Task: estimate the RS-DDH result for SnPb$_3$O$_6$ [R-3].
Answer: calculated band-gap energy 1.8 eV

Q: What does r2SCAN give for Ca$_4$BaTe$_5$ [C2/m] ((001) plane strained biaxially by -1.5%)?
A: The lowest q = 0 optical phonon frequency ν$_{opt}$ (minus sign if imaginary) is 55.88 cm^-1.

Q: What does SevenNet-l3i5 (machine-learned potential) give for Ag$_3$Cd$_2$ [Immm]?
A: The lowest q = 0 optical phonon frequency ν$_{opt}$ (minus sign if imaginary) is 46.83 cm^-1.

Task: estimate the r2SCAN result for LuLaS$_2$ [P4/mmm].
Answer: ρ$_{calc}$ 6.935 g cm⁻³, average distance from each atom to its closest neighbor 2.823 Å, unit cell dimension a 4.004 Å, lattice constant c 5.646 Å and average nearest-neighbor distance at the 6-coordinate Lu site 2.828 Å